DFT results

| Formula | Space group | Method | Result |
|---|---|---|---|
| Mg2Pt5CuB2 | P4/mbm | r2SCAN meta-GGA | magnesium electric field gradient (Vzz) 0.60 ×10²¹ V/m²; EFG asymmetry (Mg) 0.56; Mg NQCC (absolute value) 2.90 MHz; position of the highest-frequency peak in the magnesium NQR spectrum 0.825 MHz; copper electric field gradient (Vzz) -0.42 ×10²¹ V/m²; EFG asymmetry (Cu) 0.00 |
| ScWSi | Pnma | r2SCAN meta-GGA | silicon electric field gradient (Vzz) -1.84 ×10²¹ V/m²; EFG asymmetry (Si) 0.39 |